Computed values

| Compound | Symmetry | Theory | Result |
|---|---|---|---|
| CrIrRhW | Pmmm | r2SCAN | calculated electronic band gap Eg with SOC included 0.00 eV |
| MnPd6Au2 | P-1 | r2SCAN | number of electrons in occupied 3d states per Mn atom 5.4; occupied Mn 3d band center relative to the Fermi level -2.93 eV; number of electrons in occupied 4d states per Pd atom 9.4; occupied Pd 4d band center relative to the Fermi level -2.24 eV; number of electrons in occupied 5d states per Au atom 9.7; occupied Au 5d band center relative to the Fermi level -4.14 eV |